First-principles data

DFT (r2SCAN) run on tetragonal Nb5Si3(103) surface (space group I4/mcm) finished: γ_surf = 2.7 J/m^2
DFT (r2SCAN) run on orthorhombic Mo2B(013) surface (space group Fddd) finished: γ_surf = 3.1 J/m^2
r2SCAN+rVV10 run on tetragonal Pd5GeSb(312) surface (space group P4/mmm) finished: γ_surf = 1.6 J/m^2
DFT (r2SCAN) run on cubic W3Ge(211) surface (space group Pm-3n) finished: γ_surf = 2.4 J/m^2
DFT (r2SCAN) run on orthorhombic CaMg2Rh(101) surface (space group Pnma) finished: γ_surf = 0.8 J/m^2
DFT (r2SCAN) run on ZrSi2 (space group Cmcm), (021) surface finished: γ_surf = 1.4 J/m^2
DFT (r2SCAN) run on rhombohedral AcGaO3(10-14) surface (space group R-3c) finished: γ_surf = 1.3 J/m^2
DFT (r2SCAN) run on monoclinic Tl2LuSc5Te10(201) surface (space group C2/m) (remark: perhaps lowered by a distortion) finished: γ_surf = 0.3 J/m^2